DFT results

* Mg4Te3Se [P-4m2, No. 115]: G0W0 with spin-orbit coupling calculated bandgap 3.69 eV
* Ba2MgH6 [P-3m1, No. 164], gap: G0W0, wavelength: 589, thickness: 500: an independent-particle absorption spectrum (r2SCAN, shifted to G0W0's gap) calculated blueshift of the optical absorption onset from the electronic band gap 0.19 eV, index of refraction n for 589 nm light 2.00, 589 nm birefringence 0.023